crystal; method; remark; reaction enthalpy at 298 K [kJ/mol]
gas-phase reaction AlH2(iBu) → AlH + isobutane; ωB97M(2)//PBE0-D3(BJ); not checked against measurements; 101.7
gas-phase reaction CH3OH → HCHO + H2; ωB97M(2)//PBE0-D3(BJ); not checked against measurements; 93.5